Calculated properties

With MACE-MPA-0 (machine-learned potential), we obtain for Pb6ZnTe7 (#139) a G_Hill of 17.03 GPa, a VRH-averaged elastic modulus E of 42.80 GPa, an elastic stiffness constant C11 of 55.03 GPa, an elastic stiffness constant C12 of 30.24 GPa, an elastic stiffness constant C13 of 5.03 GPa and an elastic stiffness constant C33 of 73.40 GPa.
Calculations on ordered Zn0.25Hg0.75S0.25Se0.5Te0.25 (#25) with Stillinger-Weber (force field) yield a G_Hill of 20.51 GPa, a VRH-averaged elastic modulus E of 55.09 GPa, a highest Γ-point phonon frequency of the simulation cell of 411.6 cm⁻¹, a mixing energy relative to Hg4SSe2Te and Zn4SSe2Te in the Pmm2 structure of 5.374 meV per atom, a polycrystalline Poisson's ratio ν (Hill average) of 0.343 and a longitudinal sound velocity vl (polycrystalline) of 3.370 km/s.
With PET-OMat-S (machine-learned potential), we obtain for LiCu2VSe3S (#8) a G_Hill of 11.04 GPa, a VRH-averaged elastic modulus E of 28.46 GPa, a highest Γ-point phonon frequency of the simulation cell of 438.4 cm⁻¹, a mixing energy relative to LiCu2VSe4 and LiCu2VS4 in the P-42m structure of -2.877 meV per atom, a polycrystalline Poisson's ratio ν (Hill average) of 0.289 and a longitudinal sound velocity vl (polycrystalline) of 3.039 km/s.
With EAM (force field), we obtain for TiTa2W3 (#123) a G_Hill of 101.0 GPa, a VRH-averaged elastic modulus E of 263.8 GPa, an elastic stiffness constant C11 of 332.1 GPa, an elastic stiffness constant C12 of 177.4 GPa, an elastic stiffness constant C13 of 174.8 GPa and an elastic stiffness constant C33 of 325.3 GPa.
Calculations on ordered Cd0.5Zn0.5SiSb1.5P0.5 (#1) with SevenNet-l3i5 (machine-learned potential) yield a G_Hill of 18.22 GPa, a VRH-averaged elastic modulus E of 48.43 GPa, a highest Γ-point phonon frequency of the simulation cell of 415.8 cm⁻¹, a mixing energy relative to CdZnSi2P4 and CdZnSi2Sb4 in the I-4 structure of 19.32 meV per atom, a polycrystalline Poisson's ratio ν (Hill average) of 0.329 and a longitudinal sound velocity vl (polycrystalline) of 3.831 km/s.
Calculations on CdGaAsS (R3m) with PET-MAD-S 1.6 (machine-learned potential) yield a G_Hill of 29.14 GPa, a VRH-averaged elastic modulus E of 75.36 GPa, an elastic stiffness constant C11 of 101.3 GPa, an elastic stiffness constant C12 of 38.15 GPa, an elastic stiffness constant C13 of 36.43 GPa and an elastic stiffness constant C33 of 123.9 GPa.
Calculations on ordered In0.75Al0.25As0.25Sb0.75 (#156) with HSE06 yield a G_Hill of 26.21 GPa, a VRH-averaged elastic modulus E of 66.84 GPa, an elastic stiffness constant C11 of 86.73 GPa, an elastic stiffness constant C12 of 34.28 GPa, an elastic stiffness constant C13 of 25.15 GPa and an elastic stiffness constant C33 of 102.9 GPa.
Calculations on NaCl-type LaP with PET-OMAD-S (machine-learned potential) yield a G_Hill of 19.05 GPa, a VRH-averaged elastic modulus E of 52.05 GPa, an elastic stiffness constant C11 of 147.8 GPa, an elastic stiffness constant C12 of 23.48 GPa, an elastic stiffness constant C44 of 6.12 GPa and a highest Γ-point phonon frequency of the simulation cell of 167.1 cm⁻¹.
With PET-MAD-S 1.6 (machine-learned potential), we obtain for CsKLuInCl6 (R3) a G_Hill of 5.51 GPa, a VRH-averaged elastic modulus E of 14.80 GPa, an elastic stiffness constant C11 of 27.80 GPa, an elastic stiffness constant C12 of 14.46 GPa, an elastic stiffness constant C13 of 10.89 GPa and an elastic stiffness constant C33 of 18.45 GPa.
With MACE-MPA-0 (machine-learned potential), we obtain for MgInGa4O8 (#216) a G_Hill of 60.37 GPa, a VRH-averaged elastic modulus E of 158.4 GPa, an elastic stiffness constant C11 of 186.3 GPa, an elastic stiffness constant C12 of 117.9 GPa, an elastic stiffness constant C44 of 88.24 GPa and a highest Γ-point phonon frequency of the simulation cell of 605.0 cm⁻¹.
Calculations on K2AlInO4 (P2/m) with MACE-MPA-0+D3(BJ) (machine-learned potential) yield a G_Hill of 59.33 GPa, a VRH-averaged elastic modulus E of 150.6 GPa, a polycrystalline Poisson's ratio ν (Hill average) of 0.270, a longitudinal sound velocity vl (polycrystalline) of 6.451 km/s, a transverse sound velocity vt of the polycrystalline aggregate of 3.624 km/s and a Debye temperature derived from elastic moduli of 509.9 K.
With PET-MAD-S 1.6 (machine-learned potential), we obtain for Mg2Sc2Ag3 (#166) a G_Hill of 13.19 GPa, a VRH-averaged elastic modulus E of 36.68 GPa, an elastic stiffness constant C11 of 93.35 GPa, an elastic stiffness constant C12 of 74.21 GPa, an elastic stiffness constant C13 of 30.82 GPa and an elastic stiffness constant C33 of 68.51 GPa.